Computed values

With GGA-PBEsol, we obtain for Nb3Ti2CN4 [Immm, #71] (biaxially strained by +1.2% in the (010) plane) an atomic volume of 10 Å3/atom.
With PET-OMat-S (machine-learned potential), we obtain for Zn4MgS4Se [R3m, #160] an atomic volume of 21 Å3/atom.
Calculations on the Pt-Pd-Au compound PtPdAu2 [P2/m, #10] (-0.75% strain applied along the [100] axis) with PET-MAD-S 1.6 (machine-learned potential) yield an atomic volume of 16 Å3/atom.
With GGA-PBE, we obtain for Mg3AsBi [Cmme, #67] an atomic volume of 27 Å3/atom.
Calculations on SrBaPCl [P4/mmm, #123] with r²SCAN yield an atomic volume of 32 Å3/atom.
With GGA-PBE, we obtain for HfSn3O8 [P2/m] an atomic volume of 13 Å3/atom.
With r²SCAN, we obtain for WHf2SiC4 [P3m1, #156] an atomic volume of 14 Å3/atom.
With GGA-PBE, we obtain for ZnSb2 (zinc antimonide) [Pa-3, #205] an atomic volume of 25 Å3/atom.
With MACE-MPA-0 (machine-learned potential), we obtain for Sr2SnTiO6 (strontium tin titanium oxide) [Pmm2, #25] an atomic volume of 13 Å3/atom.
Calculations on the Ag-Cu-Sn compound Ag2CuSn [Pmm2, #25] with vdW-DF-cx yield an atomic volume of 17 Å3/atom.
With PET-MAD-S 1.6 (machine-learned potential), we obtain for Ge2SiC [Pmm2] (at 9 GPa) an atomic volume of 16 Å3/atom.
With GGA-PBE, we obtain for Ge2InSbTe5 [Cm, #8] (biaxially strained by +4.5% in the (100) plane) an atomic volume of 35 Å3/atom.